DFT results

[r2SCAN shifted to the HSE06 gap+SOC] PbIn2SnCl6 [R3]: static index of refraction (electronic only) = 2.21, optical dielectric constant = 4.88, real refractive index (589 nm) = 2.35, long-wavelength refractive-index anisotropy = 0.110, birefringence value (Δn) at λ = 589 nm = 0.180, Abbe number Vd = 10
[r2SCAN+rVV10 shifted to the HSE06 gap] Tl2TeI4Cl2 [C2/m]: static index of refraction (electronic only) = 2.64, optical dielectric constant = 6.98, real refractive index (589 nm) = 3.15, long-wavelength refractive-index anisotropy = 0.385, birefringence value (Δn) at λ = 589 nm = 0.866, direct optical absorption onset E_onset at 1 μm⁻¹ = 2.30 eV
[r2SCAN shifted to the HSE06 gap] Sr3Ga2ZrO8 [P-3m1]: static index of refraction (electronic only) = 1.86, optical dielectric constant = 3.46, real refractive index (589 nm) = 1.89, long-wavelength refractive-index anisotropy = 0.069, birefringence value (Δn) at λ = 589 nm = 0.072, Abbe number Vd = 40
[r2SCAN+rVV10 shifted to the HSE06 gap] C7H3Li2NO4 [C2/c]: static index of refraction (electronic only) = 1.70, optical dielectric constant = 2.89, real refractive index (589 nm) = 1.73, long-wavelength refractive-index anisotropy = 0.330, birefringence value (Δn) at λ = 589 nm = 0.362, Abbe number Vd = 29